Q: What does r2SCAN+rVV10 give for Na5In2S2 [Cmcm]?
A: The width of the spectral range with hyperbolic behavior is 0.95 eV, the chroma C* is 1, the L* value is 80, the a* is 0.00, the CIELAB b* is 1 and the minimum principal-axis plasma energy ħω_p,min is 0.01 eV.

Task: estimate the r²SCAN result for BiTiS2 [R-3m, #166].
Answer: width of the spectral range with hyperbolic behavior 0.00 eV, chroma C* 2, L* value 72, a* -2, CIELAB b* 0.00 and minimum principal-axis plasma energy ħω_p,min 4.10 eV